| Compound | Space group | Method | Directional harmonic mean hole mass ⟨1/m_h*⟩⁻¹ [m0] |
|---|---|---|---|
| Ga4PAs3 | Amm2 | PBEsol+SOC | 0.106 |